DFT results

- Ag5Pt4Ni (space group Pmmm): r2SCAN+rVV10 (remark: doubtful) formation enthalpy 0.08 eV/atom
- Cd1 K1 O2 Rb1 (space group I4mm, #107), +3% isotropic strain within the (001) plane: revTPSS (remark: doubtful) orientationally averaged effective hole mass (harmonic average) 2.433 m_0
- S1 Se4 Y5 (space group I4/mmm, #139): r2SCAN meta-GGA mean density of states in a window of roughly ±0.2 eV centred on E_F 0.465 states/eV per atom
- Hg1 Mg2 S1 Se3 Zn1 (space group Cm, #8), under 1.5 GPa pressure: DFT (PBEsol) electron effective mass m* 0.13 m_0
- Hg4 Mg1 S5 (space group P63mc, #186): r2SCAN-L (remark: doubtful: it includes the strain energy of another functional's geometry) E − E(P3m1 order, 20% unlike pairs) 0.542 meV/atom
- Ag1 Ba1 F1 Se1 (space group P4/nmm, #129): revPBE0 calculated band gap 2.97 eV
- Co1 Fe1 Mn1 Pd1 (space group I-4m2, #119): SevenNet-l3i5 (machine-learned potential) (remark: not the ground state) single-crystal elastic constant C11 136.3 GPa, single-crystal elastic constant C12 153.1 GPa, single-crystal elastic constant C13 125.0 GPa, single-crystal elastic constant C33 330.9 GPa, single-crystal elastic constant C44 9.79 GPa
- Co2 Ge1 Si1 Ti2 (space group Pm, #6), 58% unlike-species pairs, Pm ordering: HSE06 hybrid DFT (remark: doubtful: it includes the strain energy of another functional's geometry) formation enthalpy -0.56 eV/atom
- Ag2 Ge1 Hg1 Se4 (space group Pmn21, #31), +1% isotropic strain within the (001) plane: PET-OMat-S (machine-learned potential) V/N 27.9 Å³/atom
- Al1 As3 B5 N3 (space group Amm2, #38): HSE06 hybrid DFT (remark: doubtful: it includes the strain energy of another functional's geometry) formation enthalpy 0.08 eV/atom
- MgAu5Ag2 (space group I4/mmm): PET-OMAD-S (machine-learned potential) lowest zone-center optical phonon frequency (negative if imaginary) 54.65 cm⁻¹
- CH8AsN3O4 (space group P21/c, #14), under 8 GPa pressure: DSH calculated band gap 7.77 eV
- Se1 Te1 Zr1 (space group C2/m, #12), uniaxial [010] strain of -1.6%: r2SCAN+D3(BJ) calculated band gap 0.00 eV
- Be2 Cu1 Sc1 Te4 (space group Ama2, #40): HSE06 hybrid DFT calculated band gap 1.75 eV
- K1 Te2 Ti1 (space group R3m, #160), with the lattice vectors of KZrTe2: DFT (PBEsol) mean density of states in a window of roughly ±0.2 eV centred on E_F 0.497 states/eV per atom, average band velocity magnitude at E_F 1.501 10⁵ m/s, spin polarization around the Fermi energy 70.33 %, Voigt–Reuss–Hill shear modulus 17.26 GPa, modulus of elasticity (Hill average) 42.79 GPa, single-crystal elastic constant C11 49.84 GPa
- Al5 Cu3 Ir1 Ru1 (space group Cm, #8): r2SCAN meta-GGA formation enthalpy -0.47 eV/atom
- La6Mn2InGaS14 (space group P3), spins ferromagnetic: r2SCAN meta-GGA magnetic moment 0.42 μB/atom
- LaCrSi (space group P4/nmm): BLYP (remark: doubtful: it includes the strain energy of another functional's geometry) formation enthalpy -0.23 eV/atom
- Hf3 O10 Sr4 (space group I4/mmm, #139), -1% isotropic strain within the (110) plane: r2SCAN meta-GGA V/N 14.2 Å³/atom
- Au2 Ga3 Zn1 (space group Pn-3m, #224): MACE-MPA-0 (machine-learned potential) formation enthalpy -0.23 eV/atom
- CaPO3 (space group R-3): r2SCAN+D3(BJ) electron effective mass m* 0.44 m_0
- Al2 Cu1 Ti2 (space group I4mm, #107), +2% isotropic strain within the (001) plane: TPSS mean density of states in a window of roughly ±0.2 eV centred on E_F 0.653 states/eV per atom
- N3 O1 Zr4 (space group Cmmm, #65): r2SCAN meta-GGA formation enthalpy -2.16 eV/atom
- C3H5N5 (space group P21/c): r2SCAN+D3(BJ) (remark: doubtful) unit-cell parameter a 7.156 angstrom, c lattice constant 10.13 angstrom
- S2 Se1 Te1 Zn4 (space group P3m1, #156), uniaxial [0001] strain of +2%: DFT (PBEsol) (remark: doubtful: the gap is so narrow that the bands may be crossed or inverted) calculated minimum direct band gap 0.120 eV
- Mn5 Pt6 Ru1 (space group C2/m, #12): MACE-MPA-0 (machine-learned potential) (remark: not the ground state) lowest zone-center optical phonon frequency (negative if imaginary) 55.37 cm⁻¹
- TaMnSe5 (space group P21/m), spins alternating (010) planes: BEEF-vdW magnetic moment 0.00 μB/atom
- Cr1 O2 Sn1 (space group P63/mmc, #194), spin spiral, turn angle 90°: DFT (PBEsol) average nearest-neighbor distance ⟨d_NN⟩ 2.080 angstrom
- F6 Ge1 Ir1 (space group R-3, #148): DFT (PBEsol) V/N 13.4 Å³/atom
- C1 Cr2 In1 (space group R3m, #160): rMS-RPBEl mean density of states in a window of roughly ±0.2 eV centred on E_F 0.784 states/eV per atom, average band velocity magnitude at E_F 2.612 10⁵ m/s
- Bi2 Li1 Na1 Te4 (space group P2/m, #10): mTASK calculated band gap 2.08 eV
- MoRh (space group Pmma): PET-OMAD-S (machine-learned potential) formation enthalpy -0.20 eV/atom